DFT results

We ran rev-vdW-DF2 on SiMe2(NMe2)2 adsorbed on W(110), with half a layer of O in threefold hollows (2×1) (undissociated, 0.88 molecules/nm²) and found that its shortest bond from adsorbate N to surface W is 2.40 Å.